Simulation summary

hydroxylated anatase TiO<sub>2</sub>(001) surface (4.7 terminal OH/nm²), surface Ti atom (bonded to 4 O, and to O of the adsorbate; 1.5 Å below the adsorbate-free surface's top heavy atom) beside reacted MeCHO (turned into C2H5O2 (with OH from the slab, on Ti)), coverage 0.78 × 10¹⁴ cm⁻² by HSE06 ΔSCF on r2SCAN+rVV10 geometries (remark: the real surface's full reconstruction is left out; its calibration, in a metal, may not carry over; other products may be lower; less sure for a transition metal in a compound) -> BE(Ti 2p3/2) relative to E<sub>vac</sub> of the surface prior to adsorption (single-line experimental calibration) 463.34 eV
complex of Re(C<sub>2</sub>H<sub>5</sub>)Cl<sub>4</sub> with Zn(C<sub>2</sub>H<sub>5</sub>)Cl formed when ReCl<sub>5</sub> and Zn(C<sub>2</sub>H<sub>5</sub>)<sub>2</sub> exchange ligands in the gas phase, spin multiplicity 3 by PBE0-D3(BJ)//ωB97X-D3(BJ) (remark: not checked against measurements; strong spin-orbit coupling is left out) -> ΔH(298 K) relative to separated reactants -189.2 kJ mol⁻¹
β-gallium oxide (C2/m), Pd-for-Ga substitution, charge 0, spin 1/2, on the Ga site with 6 O at a mean 2.00 Å, about C1 symmetry, nucleus: O with 2 Ga at 1.84 to 1.95 Å and 1 Pd at 2.02 Å, 2.02 Å from the atom with the most spin by DD-PBE0 on HSE06 geometries -> ¹⁷O A<sub>iso</sub> -22.5 MHz, A<sub>dip</sub>(¹⁷O) (A∥ = A<sub>iso</sub> + 2A_dip) -5.39 MHz, e²qQ/h for ¹⁷O 6.74 MHz, net unpaired spin inside the atomic Voronoi polyhedron 0.028 electrons
Si<sub>2</sub>H<sub>6</sub>* → SiH<sub>3</sub>SiH<sub>2</sub>* + H* on Si-precovered Co/Si-terminated CoSi(100) (13.7 Si/nm²), simulation cell of 1.17 nm² in the surface plane by harmonic transition-state theory on RPBE//rev-vdW-DF2 (remark: the reactant is unbound in this method, so this means little) -> log10 k<sub>fwd</sub> (s⁻¹) at 200 °C 6.6, log10 k<sub>fwd</sub> (s⁻¹) at 300 °C 7.5, log10 k<sub>fwd</sub> (s⁻¹) at 400 °C 8.1
hexagonal La2O3 (P-3m1), Co on La's site, charge +2, spin 3, about Cs symmetry, nucleus: O with 1 Co at 1.79 Å and 3 La at 2.60 to 2.77 Å, 1.79 Å from the atom with the most spin, mean of 2 alike by hybrid DFT (HSE06) (remark: a lower, rearranged state exists) -> ¹⁷O A<sub>iso</sub> -12.4 MHz, A<sub>dip</sub>(¹⁷O) (A∥ = A<sub>iso</sub> + 2A_dip) 2.13 MHz, e²qQ/h for ¹⁷O 2.40 MHz, η<sub>Q</sub> 0.48, net unpaired spin inside the atomic Voronoi polyhedron 0.473 electrons, spin-up minus spin-down s occupation in the atom's PAW sphere 0.012 electrons
otherwise clean InN(11-20) surface, reaction NH2* → NH* + H* (decomposition of an adsorbed fragment; the group's H moves to a surface N atom that is three or more bonds from its site, and its N atom bonds to a surface In atom that is two bonds from its site) at two bonded surface atoms (In-NH2 and N-H), 1.40 nm² slab cell by r2SCAN+rVV10 -> zero-point correction to the activation barrier -0.13 eV, ΔE<sub>ZPE</sub> of the reaction -0.02 eV
the aqueous cleavage of the Si-Ge bond of SiH-Ge at a corner of a ten-atom cage cut from silicon and capped with H, as on a (111) face, with Si elsewhere (a cluster model of SiGe) by F⁻, 3 further explicit waters, etchant at 1 mol/L, associative path by LC-ωPBE-D3(BJ)/SMD//B3LYP-D4 (remark: this method missed its lab check; the change with temperature is unreliable; ωB97M-V's barriers for Ge and SiGe are far above those from measured etch rates) -> decadic logarithm of the Eyring–Polanyi rate per bond in s⁻¹ at 80 °C with etchant at 1 mol dm⁻³ -5.6
gaseous SiMe2(OiPr), name: isopropoxodimethylsilicon by binary-encounter-Bethe (BEB) theory on G0W0 levels//ωB97X-D3(BJ) (remark: not checked against measurements) -> σ<sub>ion</sub> (total, electron impact, 8 eV) 0.0925 Å², σ<sub>ion</sub> (total, electron impact, 10 eV) 0.413 Å², σ<sub>ion</sub> (total, electron impact, 12 eV) 0.951 Å², σ<sub>ion</sub> (total, electron impact, 15 eV) 2.74 Å², σ<sub>ion</sub> (total, electron impact, 20 eV) 7.41 Å², σ<sub>ion</sub> (total, electron impact, 30 eV) 14.1 Å²
amorphous SiBCN with 8% H (modelled as Si28B24N54C8H10), reaction B-N + CH3OH → B-OCH3 + H-N of one molecule with one B-N bond, at one 1.51 Å bond picked as typical, with the attacked B bonded to 2 N and 1 C, and the leaving N to 1 B and 2 Si at angles of 124° and 140° to the bond, before the molecule comes by r2SCAN+rVV10 (remark: the glass is a bond-switching model) -> Bader effective charge of the B being attacked 2.16 e, net Bader charge on the departing N -2.26 e
CH<sub>3</sub>(ad) → CH<sub>2</sub>(ad) + H(ad) on RhAl(110) (Al/Rh-terminated) with CH<sub>3</sub> precoverage 7.9 nm⁻², simulation cell of 1.01 nm² in the surface plane by optB88-vdW//rev-vdW-DF2 (remark: not checked against measurements) -> surface reaction energy ΔE, each adsorbate in its own cell 0.36 eV
Ge(001)-(2×1), bare except at the reaction site, reaction B(C2H5)2* → BC2H5* + H* + C2H4(g) (β-hydride elimination; the group's β H atom goes to a surface Ge atom that is three or more bonds from its site) at the two atoms of one dimer (Ge-B(C2H5)2 and Ge-H), 2.56 nm² slab cell by rev-vdW-DF2//r2SCAN+rVV10 (remark: not checked against measurements) -> E<sub>rxn</sub> to fully separated products 2.30 eV
tetragonal zirconium silicate (I4<sub>1</sub>/amd), H in an interstitial position next to a F-for-O substitution, charge -1, spin 1/2, about C1 symmetry, nucleus: Zr with 7 O at 2.19 to 2.35 Å and 1 F at 2.30 Å, with the most spin by DD-PBE0 on HSE06 geometries (remark: hardly checked against measurements for such a metal; the orbital term is left out, and may be large; the isotropic part lacks core polarization) -> anisotropic component (A∥ − A<sub>iso</sub>)/2 of the ⁹¹Zr hyperfine tensor 24.1 MHz
O-substituted N dangling bond (three Ga back-bonds) near the Al<sub>2</sub>SiO<sub>5</sub>/GaN(0001) interface, at a depth of 1.3 Å in GaN, measured from interface 2 between its N face (000-1) and Al<sub>2</sub>SiO<sub>5</sub> by DFT (r2SCAN) (remark: one site in one model; not checked against measurements) -> passivation reaction energy (negative = exothermic) with O<sub>2</sub> and N<sub>2</sub> molecules as reservoirs, E<sub>F</sub> at mid-gap of GaN -3.99 eV
hydroxyl-covered monoclinic ZrO<sub>2</sub>(-111) with a bridging OH density of 4.5 × 10¹⁴ cm⁻², surface Zr atom (bonded to 7 O, and to F of the adsorbate; 1.6 Å below the adsorbate-free surface's top heavy atom) beside intact adsorbed WF6, coverage 0.75 × 10¹⁴ cm⁻² by r2SCAN on r2SCAN+rVV10 geometries (remark: a bond of the surface opens) -> Zr Bader charge (ground state) 2.67 e, Q<sub>Bader</sub> of Zr (final state, incl. core-hole charge) 2.73 e
amorphous multicomponent oxide with In, Ga and Zn cations in a mole ratio of 3:2:1, In atom (bonded to 6 O at 2.10 to 2.22 Å), melt-quench model no. 7, without defects by HSE06 on r2SCAN geometries (remark: such values missed their lab check, which had only other elements; a learned potential made the glass; the sign means little, as η is near 1) -> ¹¹⁵In quadrupolar coupling constant C_Q -134 MHz
amorphous Ga-Zn oxide (Ga:Zn = 2:1), 96 O atoms, defect-free, quenched sample 6 by DFT (r2SCAN) (remark: such values missed their lab check; a learned potential made the glass) -> average absolute nuclear quadrupole coupling constant C_Q of ¹⁷O across all sites 4.81 MHz, magnitude of the ¹⁷O quadrupole coupling constant C_Q averaged over the 80 atoms with 3 metal nearest neighbors 5.17 MHz, magnitude of the ¹⁷O quadrupole coupling constant C_Q averaged over the 14 atoms with 4 metal nearest neighbors 2.79 MHz